{"formula": "α-quartz SiO2", "sg": "P3221", "case": "Cd on Si's site, charge +2, spin 2, about C2 symmetry, nucleus: Si with 4 O at 1.58 to 1.68 Å, 1.68 Å from the atom with the most spin, mean of 4 alike", "xc": "HSE06", "remark": "a lower, rearranged state exists; the ground state is unsure; the isotropic part lacks core polarization", "²⁹Si principal hyperfine coupling constant (smallest in magnitude) [MHz]": 7.89, "intermediate-magnitude principal value of the ²⁹Si hyperfine tensor [MHz]": 8.40, "silicon-29 hyperfine interaction along the principal axis of strongest coupling [MHz]": 8.82}
{"formula": "amorphous mixed oxide of indium, gallium and zinc in the atomic proportions 1:3:2", "case": "O atom (bonded to 1 In, 1 Ga and 1 Zn; 3.52 Å from the defect) at an O vacancy holding one H (charge +1; as H on metal; the missing O was bonded to 2 Ga and 1 Zn; nearest metals Ga at 1.8 Å, Ga at 1.9 Å, Zn at 2.2 Å, Ga at 2.9 Å and Zn at 3.4 Å)", "xc": "LAK on r²SCAN geometries", "remark": "such values missed their lab check; a learned potential made the glass", "nuclear quadrupole coupling constant C_Q of ¹⁷O [MHz]": 4.63}
{"formula": "2H-MoSe₂ (space group P63/mmc) with Mn replacing 4.17% of the Mo atoms (6.7×10²⁰ cm⁻³)", "case": "bulk, neutral dopants in a periodic supercell, pristine r2SCAN+rVV10 lattice constants, C2v site symmetry, SOC neglected", "xc": "r²SCAN on r²SCAN+rVV10 geometries", "remark": "not checked against measurements; another form is close in energy, and other methods may prefer it; one dopant per cell can't show mixed charge states", "host-band free-carrier density normalised to the dopant density": 0.00}
{"formula": "the reaction Al(N(CH3)2)(EtCp)* → Al(EtCp)* + N(CH3)2* on Al-terminated NiAl(100)", "xc": "RPBE//rev-vdW-DF2", "remark": "this method puts whole depositions too far uphill; an adsorbate's ring lies on the surface, and has nearly left its metal", "reaction energy relative to isolated adsorbed species, without coadsorbate interactions [eV]": 0.03}
{"formula": "amorphous In-Ga-Zn oxide (In:Ga:Zn = 1:2:1)", "case": "Ga atom (bonded to 4 O; 3.05 Å from the defect) at an O vacancy holding one H (charge +1; as H on metal; the missing O was bonded to 1 In and 2 Zn; nearest metals Zn at 1.9 Å, In at 1.9 Å, Zn at 1.9 Å, Ga at 3.5 Å and Ga at 3.7 Å)", "xc": "r2SCAN", "remark": "not checked against measurements; a learned potential made the glass; includes a lasting rearrangement of the glass; without the cell's charged background, about 0.2 eV higher per unit of positive charge; with the core hole its sign may differ", "initial-state Ga 1s binding energy relative to the average for gallium in the defect-free film [eV]": 0.52, "initial-state Ga 1s core-level binding energy shift relative to the same atom in the defect-free structure [eV]": 0.03}
{"formula": "wurtzite AlN", "sg": "P6₃mc", "case": "S_N-V_Al pair, spin state with total moment 1 μB for defect charge -1 and 0 μB for defect charge -2", "xc": "HISS", "remark": "such barriers missed their lab check, and real ones can be far lower", "Eb,n (classical, CC diagram, q = -1 before capture) [eV]": 2.11, "Marcus electron-capture barrier, q = -1 [eV]": 2.10, "activation barrier for capture of a hole at charge -2, Marcus model [eV]": 1.26}
{"formula": "Al(MeCp)I2 adsorbed on Al-terminated D023-ZrAl3(110)", "xc": "rev-vdW-DF2", "remark": "this method missed its lab check; some starts fell apart, so it may be short-lived", "adsorption energy, with more negative values meaning stronger binding [eV]": -2.51, "formation energy ΔEf with respect to solid aluminum and gaseous CH₄, HI and H₂ [eV]": 1.82}
{"formula": "transition state for gas-phase ligand exchange between RuHCl₃ and SiH₄ to give RuH₂Cl₂ and SiH₃Cl", "case": "on the singlet surface", "xc": "ωB97X-D3(BJ)", "remark": "spin-contaminated", "magnitude of the imaginary wavenumber [cm-1]": 164, "length of the extra ruthenium-silicon bond connecting the two reaction partners [Å]": 2.52, "Mayer bond order of the additional Ru–Si bond between the two reactants": 0.58, "length of the extra hydrogen-silicon bond connecting the two reaction partners [Å]": 2.12, "Mayer bond order of the additional H–Si bond between the two reactants": 0.12, "Hirshfeld group charge Q of the atoms originating from the first reactant [e]": -0.01}
{"formula": "m-WO₃(001), clean surface", "case": "etch step F2(g) → F (on 1 O) + F (on 1 W) (F2 breaking its F-F bond), A = 1.08 nm² per surface cell", "xc": "transition-state theory on rev-vdW-DF2//r²SCAN+rVV10", "remark": "not checked against measurements; a lower path may exist", "log10 of the rate in s⁻¹ at which a free site reacts over the barrier with the gas at 1 Torr, 250 °C": 3.7, "log10 of the rate in s⁻¹ at which a free site reacts over the barrier with the gas at 1 Torr, 600 °C": 3.1}
{"formula": "near-interface V_O–H defect in the Al₂O₃/GaN(0001) stack", "case": "a-Al₂O₃/GaN(0001) Ga-face, interface 1, 1.1 Å into the a-Al₂O₃", "xc": "TASK", "remark": "one site in one model; shallow levels aren't counted; the passivant doesn't stay bonded at the defect; includes a wider rearrangement of the stack; its depth differs with its charge", "charge state with minimum formation energy at the GaN VBM [e]": 3, "q (EF at GaN CBM) [e]": -1}
{"formula": "the aqueous cleavage of the Si-Si bond of SiH(OSiH3)(SiH3)-SiH3 (a cluster model of silicon's native oxide) by acid hydrolysis with H3O⁺", "case": "3 further explicit waters, etchant at 1 mol/L, an alternative to the lowest path found, associative path", "xc": "PBE0-D3(BJ)/SMD//B3LYP-D4", "remark": "this method missed its lab check; probably too high, as the hydronium must stay beside the bond", "Gibbs free energy of activation ΔG‡ at 25 °C for the greatest climb from the reactants or any previously reached minimum [kJ/mol]": 171.5}
{"formula": "Si-Ge bond oxidation in SiGe (modeled as a Si(OH)₃-Ge(GeH₃)₃ cluster) by peracetic acid (PAA) in aqueous solution", "case": "3 additional explicit water molecules, 1 M etchant, stepwise oxidation", "xc": "LC-ωPBE-D3(BJ)/SMD//B3LYP-D4", "remark": "this method missed its lab check", "free energy of the pre-reaction complex with respect to the isolated reactants at 25 °C [kJ/mol]": 13.0, "ΔG‡(TS1) vs. separated reactants (Si–O formation + H transfer, 25 °C) [kJ/mol]": 70.0, "relative free energy ΔG of the adduct IM1 at 25 °C (separated reactants taken as zero) [kJ/mol]": 73.2, "ΔG of the second intermediate vs. separated reactants (adduct, 25 °C) [kJ/mol]": 41.8, "Gibbs free energy of TS3 relative to separated reactants, Ge-O formation with Si-Ge and O-O cleavage and H transfer, at 25 °C [kJ/mol]": 85.9, "Gibbs free energy change from the separated reactants to the product complex at 25 °C [kJ/mol]": -447.8}
{"formula": "Pt", "sg": "Fm3̄m", "case": "Pᵢ, ground-state configuration, P adjacent to 6 Pt, P2 gas as the P reservoir", "xc": "r²SCAN+rVV10 on rescaled r²SCAN geometries", "remark": "not checked against measurements; run without spin, though r2SCAN would give the crystal moments", "heat of solution without zero-point correction [eV]": -0.50, "ZPE-corrected solution energy (ZPE from r2SCAN) [eV]": -0.44}
{"formula": "romarchite (SnO)", "case": "Na_Sn-Y_Sn pair, charge state 0", "xc": "r2SCAN", "2-atom average of the O net atomic charge (Bader) at 1.5 Å from the defect center [e]": -1.36, "4-atom average of the O net atomic charge (Bader) at 3.1 Å from the defect center [e]": -1.34, "4-atom average of the Sn net atomic charge (Bader) at 3.2 Å from the defect center [e]": 1.32, "Sn Bader charge (one atom, 4.1 Å from the defect center) [e]": 1.33, "Sn Bader charge (one atom, 4.2 Å from the defect center) [e]": 1.32, "Sn Bader charge (one atom, 4.8 Å from the defect center) [e]": 1.29}
{"formula": "Ru(0001), with a quarter layer of O in hcp hollows (2×2)", "case": "band of the C-C stretch of CH bonded to two C and Pt (mixed with the bend of CH bonded to two C and Pt; the 2nd highest in wavenumber of 4 such; one mode per cell) at the reacting site after the step Pt(MeCp)Me3 → C9H15Pt* + H* (Pt(MeCp)Me3 dissociates at a C-H bond of the ring's methyl), 1.0 nm² cell", "xc": "rev-vdW-DF2", "remark": "such values missed their lab check in r2SCAN+rVV10; the product may have lower forms", "ω_harm [cm-1]": 1345}
{"formula": "H at an O vacancy near the interface of SiO₂ with the polar faces of 4H-SiC", "case": "a-SiO₂, 3.1 Å from interface 1 with the Si-terminated (0001) face of 4H-SiC", "xc": "HISS", "remark": "one site in one model; its rebonding leaves an atom further out short of a bond; the same calculation in HSE06 missed its lab check", "Et − Ev (0/-1), 4H-SiC [eV]": 3.58}
{"formula": "breaking of the Si-Ge bond in a cluster model of SiGe, SiH₂(OH)-GeH₃, on reaction with NH₂O⁻ in the aqueous phase", "case": "microsolvated by 3 extra waters, 1 mol/L etchant, associative route", "xc": "ωB97M-V/SMD//B3LYP-D4", "remark": "this method missed its lab check; ωB97M-V's barriers for Ge and SiGe are far above those from measured etch rates", "Gibbs free energy of activation ΔG‡ at 25 °C for the greatest climb from the reactants or any previously reached minimum [kJ/mol]": 30.6, "log₁₀(k_TST/s⁻¹) per bond (25 °C, [etchant] = 1 M)": 7.4}
{"formula": "amorphous In-Ga-Zn oxide (In:Ga:Zn = 2:1:3)", "case": "In atom (bonded to 5 O at 2.09 to 2.19 Å), defect-free, quenched sample 5", "xc": "HSE06 on r²SCAN geometries", "remark": "such values missed their lab check, which had only other elements; a learned potential made the glass", "¹¹⁵In C_Q [MHz]": 303}
{"formula": "α-Al₂O₃", "sg": "R3̄c", "case": "C_O-Hf_Al pair, charge 0, spin 1/2, about C1 symmetry, nucleus: O with 4 Al at 1.87 to 1.94 Å, 2.83 Å from the atom with the most spin", "xc": "PBEsol on HSE06 geometries", "isotropic ¹⁷O hyperfine constant A_iso [MHz]": -3.90, "anisotropic ¹⁷O hyperfine coupling constant b (A∥ = a + 2b) [MHz]": -2.09, "Voronoi spin population of the atom [electrons]": 0.012}
{"formula": "a-Si₃N₄ with NH₂ and NH (reconstructed) + 3.4 HCl nm⁻²", "case": "recoil ejection of NH3 from the surface, single trajectory, recoil energy 4.206 eV, whole NH₃ group kicked along the outward surface normal, 1 N–Si bond to the surface, group's N atom 2.00 Å below the topmost atom, 1.16 nm² cell, 0 K", "xc": "r²SCAN molecular dynamics", "remark": "may be off, as the trajectory didn't conserve energy well; a learned potential made the glass", "maximum magnitude of the restoring force acting on the outgoing NH₃ [eV/Å]": 3.06, "height gain of the NH₃ at peak restoring force [Å]": 0.44, "polar angle of the NH₃ flight direction upon escape from the surface [°]": 27, "in-plane COM kinetic energy of the outgoing NH₃ as it escapes the surface [eV]": 0.06, "rotational and vibrational kinetic energy of NH₃ on leaving the surface [eV]": 0.13, "total kinetic energy of the slab atoms at the moment the NH₃ comes clear [eV]": 0.75}
{"formula": "Si0.5Ge0.5(100)-(2×1), with one H on each dimer atom, then modified (H replaced by Cl: 3.3 per nm²)", "case": "recoil ejection of Cl from the surface, kick along the outward normal to the Cl atom, which has 1 Cl-Si bond to the surface and is outermost, 1.22 nm² cell at 0 K", "xc": "RPBE on r²SCAN geometries", "remark": "not checked against measurements", "energy to remove a neutral Cl atom to infinity without relaxation [eV]": 3.92}
{"formula": "single H substituting for one O in amorphous Ga–Sn oxide of composition Ga:Sn = 1:1", "case": "mean over sites, Fermi level at the conduction band minimum, against ½O₂ and ½H₂", "xc": "HISS", "remark": "a learned potential made the glass; not checked against measurements; some of its traps are shallow in r2SCAN, and may ionise in a larger cell; at some sites another trap is over 1 eV lower", "defect formation energy, q = -1 [eV]": 4.32}
{"formula": "added argon atom in amorphous Ti₃₇Al₂₇C₃₆", "case": "ensemble average over cells, no zero-point contribution", "xc": "RPBE on rescaled r²SCAN geometries", "remark": "not checked against measurements; a site's energy may be too low, if the glass itself settled; a most stable site has a host atom moved to another place, and a lower one may have been missed; the glass itself settled at a site, which makes this unsure; a learned potential made the glass", "insertion energy at the most favourable site per atom, with respect to Ar gas [eV]": 3.89}
{"formula": "reaction Ru(C6H6)(chd)* → Ru(C6H6)* + chd* on Al-terminated RuAl(100) precovered with 4.3 C2H5 per nm²", "case": "1.61 nm² cell, chd: 1,3-cyclohexadiene", "xc": "harmonic transition-state theory on RPBE//rev-vdW-DF2", "remark": "only an estimate, as no saddle converged; may be too fast, as any rise to the separated fragments isn't counted", "log10 of the probability of reaction per impinging gas molecule at 300 °C, provided the layer does not block it": -77.9}